rhombohedral CdGeP2 [R3m, rhombohedral], under biaxial strain of +1.5% in the (0001) plane
functional: DFT (PBEsol)
N(E) within ~0.2 eV of E_F: 0.248 states/eV per atom
strain energy per atom: 3.570 meV atom⁻¹
average in-plane stress (tensile positive): 1.752 GPa

tetragonal BaAl4 [I4/mmm, tetragonal]
functional: optB88-vdW
N(E) within ~0.2 eV of E_F: 0.260 states/eV per atom

monoclinic Ge4C [C2/m, monoclinic]
functional: DFT (PBE)
N(E) within ~0.2 eV of E_F: 0.076 states/eV per atom

cubic LiZn2Pt [Fm-3m, cubic]
functional: SCAN
N(E) within ~0.2 eV of E_F: 0.282 states/eV per atom
⟨v_F⟩: 10.68 10⁵ m/s

cubic PdAuAgIn [F-43m, cubic]
functional: DFT-LDA
N(E) within ~0.2 eV of E_F: 0.315 states/eV per atom
⟨v_F⟩: 11.71 10⁵ m/s
elastic constant C11: 152.2 GPa
elastic constant C12: 161.4 GPa
elastic constant C44: 72.84 GPa

cubic YIn3 [Pm-3m, cubic], cell parameters taken from YTl3
functional: LDA (VWN)
N(E) within ~0.2 eV of E_F: 0.459 states/eV per atom

WAsBr [P-6m2]
functional: DFT (r2SCAN)
N(E) within ~0.2 eV of E_F: 0.685 states/eV per atom

monoclinic TaSnTe4 [P2/m, monoclinic]
functional: r2SCAN+rVV10
N(E) within ~0.2 eV of E_F: 0.366 states/eV per atom